Simulation summary

## Ti2Ta2NbC5 (R3m)
r²SCAN results
mean atomic volume: 10.8 Å^3/atom

## Ni5GeO4(BO3)2 (Pnma, #62)
r2SCAN+U results
largest site-resolved magnetic moment: 1.70 μB
net magnetization: 0.00 T
lowest energy among non-FM spin configurations, referenced to FM: -18 meV per magnetic atom

## zinc gallium aluminum oxide ZnGaAlO4 (Imma, #74)
r²SCAN results
bulk modulus: 204 GPa

## AgGa(SeO4)2 (C2/m), (001) surface
r2SCAN+rVV10 results
remark: may be polar
surface energy: 1.09 J/m2

## Ag2PdP2O7 (C2/c)
r2SCAN+rVV10 results
enthalpy of formation: -1.56 eV atom⁻¹

## potassium sodium indium arsenide K2NaInAs2 (Ibam, #72)
r2SCAN+rVV10 results
net magnetic moment μ: 0.00 μB per atom

## sodium magnesium manganese oxide Na2MgMnO4 (P2/m, #10)
r2SCAN+U results
largest site-resolved magnetic moment: 2.68 μB
net magnetization: 0.00 T
lowest energy among non-FM spin configurations, referenced to FM: -2 meV per magnetic atom

## bismuth chloride BiCl3 (Pnma, #62)
r2SCAN+rVV10 results
computed E_g^dir: 3.82 eV

## Na2Mn3O7 (P-1)
r2SCAN+U results
remark: the magnetic order is undecided
net magnetic moment μ: 0.75 μB per atom

## Ba3SiS5 (Pnma, #62)
HSE results
computed E_g^dir: 3.82 eV

## cesium tantalum bromide Cs2Ta3Br9 (C2/m, #12)
derived from G0W0@HSE06 results
one-shot GW bandgap correction ΔE_g on top of HSE06: 1.01 eV

## iron gallium boride Fe5Ga2B2 (Cmce, #64), (100) surface
r²SCAN results
surface energy: 1.44 J/m2

## Li3Rh2Sn3 intermetallic (Pn-3m, #224)
derived from ABINIT (r2SCAN) and from the RPA on the volume (on r2SCAN's orbitals) results
contraction due to the RPA correction: 2.0 %

## PrMnO4 (I41/amd), (100) surface
r²SCAN results
remark: 4f levels left out
VBM depth below vacuum: 5.86 eV

## thallium chromium telluride TlCrTe2 (P-3m1, #164)
r²SCAN results
mean atomic volume: 29.1 Å^3/atom

## TmMn6Sn6 intermetallic (P6/mmm, #191)
r²SCAN results
shear modulus μ: 50 GPa
E-modulus: 119 GPa